DFT results

- (2×2)-O/Ru(0001) (0.25 ML, hcp hollow), surface Ru atom (bonded to 9 Ru, and to O of the adsorbate; 1.2 Å below the adsorbate-free surface's top heavy atom) beside intact adsorbed acetic acid, at a coverage of 0.99/nm²: RPBE ΔSCF on r2SCAN+rVV10 geometries BE(Ru 3d5/2) relative to the Fermi edge with single-line experimental calibration 279.76 eV, Ru 3d5/2 BE shift from the substrate signal -0.23 eV